First-principles data

| Crystal | Symmetry | Case | Method | Result | observed |
|---|---|---|---|---|---|
| YSc2Pd3 | P4/mmm | -0.8% biaxial strain in the (001) plane | WC | N(E) within ~0.2 eV of E_F 0.681 states/eV per atom | - |
| Zr3Ge2SiN8 | R3m, no. 160 | - | DFT (r2SCAN) | volume per atom 11.7 Å³ per atom | - |
| Cd4Mg3Se7 | R3m, no. 160 | on the lattice of Mg3Zn4Se7 | DFT (r2SCAN) | theoretical E_gap 1.70 eV | - |
| GaCd2CuTe4 | Pmn21, no. 31 | - | M11 | energy at which optical absorption first reaches 10 per micrometre 6.092 eV; reflectance at 589 nm 13.98 %; RI at 589 nm 2.195; RI at 193 nm 2.967; 193 nm extinction coefficient 0.344 | - |
| ZnTl2F4 | I4/mmm, no. 139 | - | PET-MAD-S 1.6 (machine-learned potential) | min. optical phonon freq. at Γ (imag. as negative) 36.43 cm^-1 | - |
| MgNi7 | Fm-3m, no. 225 | - | DFT-PBEsol | unit cell dimension a 7.038 Å; mass per unit volume 8.291 g/cm^3; average nearest-neighbor distance ⟨d_NN⟩ 2.488 Å; shortest Ni–neighbor distance in the first coordination shell 2.488 Å; first-shell Ni bond distance (max.) 2.488 Å | - |
| AgZn2Au | P4/mmm, no. 123 | - | SCAN | N(E) within ~0.2 eV of E_F 0.229 states/eV per atom; average Fermi velocity 13.51 10⁵ m/s | - |
| BiCrBr6 | C2 | - | LAK | hole effective mass (harmonic mean over directions) 2.889 m_0; maximum local spin moment 3.008 Bohr magnetons | - |
| CuPd6 | R-3, no. 148 | - | DFT (r2SCAN) | volume per atom 14.5 Å³ per atom | - |
| Ru2BaAsP | I4mm, no. 107 | - | DFT (r2SCAN) | incompressibility 91 GPa | - |
| TaCoNi2 | Amm2 | - | DFT-PBEsol | theoretical E_gap 0.00 eV | - |
| RuAs4 | C2221, no. 20 | - | DFT (LDA) | volume per atom 18.3 Å³ per atom | - |
| Co2Pt2Ni3 | Cm | - | r2SCAN+rVV10 | N(E) within ~0.2 eV of E_F 0.870 states/eV per atom; near-E_F spin polarization -67.86 %; maximum local spin moment 2.113 Bohr magnetons | - |
| GaScYN3 | Imm2, no. 44 | at 5 GPa | DFT (LDA) | hole effective mass (harmonic mean over directions) 0.464 m_0 | - |
| InNiLi2 | F-43m, no. 216 | - | DFT (r2SCAN) | N(E) within ~0.2 eV of E_F 0.450 states/eV per atom; average Fermi velocity 7.052 10⁵ m/s; Voigt–Reuss–Hill shear modulus 30.10 GPa; Young's modulus E in the Hill approximation 77.62 GPa; C11 80.75 GPa; C12 51.77 GPa | - |
| HgSr2AsSb | Cmc21, no. 36 | +1% biaxial strain in the (001) plane, other dimensions held | evGW0@r2SCAN | theoretical lowest direct bandgap 0.296 eV | - |
| NbTa3O10 | Cm, no. 8 | - | vdW-DF3-opt2 | theoretical lowest direct bandgap 1.990 eV | - |
| Zn3Cd2S3Te2 | R3m, no. 160 | - | hybrid DFT (HSE06) | mass per unit volume 4.984 g/cm^3; average nearest-neighbor distance ⟨d_NN⟩ 2.468 Å; unit cell dimension a 4.176 Å; lattice parameter c 51.12 Å; average first-shell bond length around the Cd site 2.554 Å | - |
| CoRh | P-3m1 | - | DFT (r2SCAN) | theoretical E_gap 0.00 eV | - |
| Ni2PdHfSi4 | Pm, no. 6 | - | PET-OMat-S (machine-learned potential) | incompressibility 141 GPa | - |
| Fe5CoRh2 | I4/mmm | -1.5% biaxial strain in the (001) plane | hybrid DFT (HSE06) | N(E) within ~0.2 eV of E_F 0.174 states/eV per atom; near-E_F spin polarization 2.41 %; maximum local spin moment 3.392 Bohr magnetons; strain energy per atom 5.794 meV per atom; mean in-plane normal stress in the tension-positive convention -4.865 GPa | - |
| cadmium silicon diphosphide chalcopyrite | - | +1.5% biaxial strain in the (001) plane, other dimensions held | TASK | hole effective mass (harmonic mean over directions) 0.320 m_0 | unstrained CdSiP2 (chalcopyrite, I-42d): hole mass = 0.7 m_e |
| CaBF5 | Pmn21 | - | DFT-PBEsol | median ħω of optical transitions 16.04 eV | - |
| BiLuO4 | P2/c, no. 13 | - | DFT-PBEsol | volume per atom 12.6 Å³ per atom | - |